Computed values

the wet-etch reaction in which aqueous H3O⁺ hydrolyzes the Si-N bond of SiH2(NH2)-NHSiH3 (a molecular model of polysilazane or H-rich nitride) (explicit solvation by 3 further H2O, 1 mol dm⁻³ etchant, by an associative mechanism) was studied in ωB97M-V/C-PCM//B3LYP-D4 (remark: this method missed its lab check; in ωB97M-V/SMD it lies below a neighboring minimum, so is no barrier from that side), where its Gibbs free energy of the second transition state (H transfer) relative to the separated reactants at 25 °C equals -12.8 kJ mol⁻¹.
the aqueous cleavage of the Si-O bond of Si(OSiH3)2(OH)-OSiH3 (a cluster model of SiO2) by two HF (3 further explicit waters, etchant at 1 mol/L, its parts already together, associative path) was studied in r2SCAN-D4/SMD//B3LYP-D4 (remark: this method missed its lab check; in ωB97M-V/SMD it lies below a neighboring minimum, so is no barrier from that side), where its Gibbs free energy of the second transition state (H transfer) relative to the separated reactants at 25 °C equals 42.8 kJ mol⁻¹ and its ΔG(separated reactants → Si-O cleavage TS3) at 25 °C equals 45.4 kJ mol⁻¹.
the aqueous cleavage of the Si-N bond of Si(NHSiH3)2F-NHSiH3 (a cluster model of silicon nitride) by water (helped by ethylenediamine) (3 further explicit waters, etchant at 1 mol/L, associative path) was studied in ωB97M-V/C-PCM//B3LYP-D4 (remark: this method missed its lab check; in ωB97M-V/SMD it lies below a neighboring minimum, so is no barrier from that side), where its Gibbs free energy of the second transition state (H transfer) relative to the separated reactants at 25 °C equals 29.2 kJ mol⁻¹.
Within PBE0-D3(BJ)/SMD//B3LYP-D4, aqueous Si–O hydrolysis (cluster: Si(OH)2F-OSiH3, model for: SiO2, reagent: H2O, assisting species: HF) (explicit solvation by 3 further H2O, 1 mol dm⁻³ etchant, by an associative mechanism) (remark: this method missed its lab check; in ωB97M-V/SMD it lies below a neighboring minimum, so is no barrier from that side) is found to have a Gibbs free energy of the second transition state (H transfer) relative to the separated reactants at 25 °C of 55.2 kJ mol⁻¹.